According to r2SCAN+rVV10, the (100) surface of cubic (fluorite, Fm-3m) CeO2 (with water at a chemical potential of -1.0 eV from a free molecule's energy at 0 K, lowest termination found) (remark: this method missed its lab check) has a surface energy of 1.09 J/m².